| Crystal | Symmetry | Theory | Formation energy from the elements [eV atom⁻¹] |
|---|---|---|---|
| VWCr2 | P4/mmm | r²SCAN | 0.06 |
| C16H13IN2O | P-1 | r²SCAN+rVV10 | -0.03 |
| C13H16N4O2 | P-1 | r²SCAN+rVV10 | -0.23 |
| BiMnSe2Br | Pnma | r²SCAN+rVV10 | -0.78 |